{"formula": "a-InGaZnO4 model prepared by cooling at 270 K/ps", "case": "O atom (bonded to 1 In and 2 Ga; 2.93 Å from the defect) at an O vacancy holding two H (charge 0; as two H on metals; the missing O was bonded to 3 Zn; nearest metals Zn at 1.6 Å, Zn at 2.1 Å, Zn at 2.3 Å, Zn at 3.1 Å and In at 3.7 Å)", "xc": "r²SCAN", "remark": "not checked against measurements; a learned potential made the glass; with the core hole its sign may differ", "initial-state O 1s core-level binding energy shift relative to the O average in the defect-free film [eV]": -0.52, "initial-state ΔBE(O 1s) vs. the same atom without the defect [eV]": -0.04}